First-principles data

r²SCAN+U run on orthorhombic lanthanum cuprate in Cmce, No. 64 finished: net spin moment = 0.00 μB per atom